Calculated properties

Task: estimate the DFT (r2SCAN) result for an O atom (bonded to 1 In, 1 Ga and 1 Zn; 2.37 Å from the defect) at interstitial H (charge -1; as a hydroxyl; nearest metals Zn at 2.5 Å, In at 2.7 Å, In at 2.7 Å, Zn at 3.1 Å and In at 3.3 Å) in low-density a-InGaZnO4 (ρ = 5.24 g/cm³) (remark: such values missed their lab check; a learned potential made the glass; it may ionize in a larger cell; metals trap two of the electrons, and in HSE06 such forms are almost never as stable as charge +1; includes a lasting rearrangement of the glass).
Answer: ¹⁷O C_Q 4.70 MHz and asymmetry parameter of the nuclear quadrupole interaction 0.35